Q: What does r2SCAN ΔSCF give for a Ga atom (neighbours O at 1.80, 1.82, 1.82 and 1.88 Å; nearest metal Ga at 2.89 Å; 2.51 Å from the defect) at interstitial H (charge +1; as a hydroxyl; nearest metals Ga at 2.5 Å, Ga at 2.5 Å, Ga at 2.8 Å, Ga at 2.9 Å and Ga at 3.2 Å) in amorphous Ga2O3 (a-Ga2O3) (remark: not checked against measurements; a learned potential made the glass; includes a lasting rearrangement of the glass; without the cell's charged background, about 0.2 eV higher per unit of positive charge)?
A: The core-level Ga 2p binding-energy shift (relative to its element's mean in the defect-free film) is 0.49 eV.

Q: What does LAK ΔSCF on r2SCAN geometries give for a Ga atom (neighbours O at 1.82, 1.90, 1.98 and 2.25 Å; H at 1.67 Å; nearest metal Zn at 2.87 Å; 1.67 Å from the defect) at an O vacancy holding two H (charge 0; as two H on metals; the missing O was bonded to 2 Ga and 1 Zn; nearest metals Ga at 1.8 Å, Zn at 2.0 Å, Zn at 3.0 Å, Zn at 3.1 Å and Ga at 3.2 Å) in gallium zinc oxide (amorphous, 1 Ga per 1 Zn) (remark: not checked against measurements; a learned potential made the glass; includes a lasting rearrangement of the glass)?
A: The core-level Ga 2p binding-energy shift (relative to its element's mean in the defect-free film) is 0.41 eV.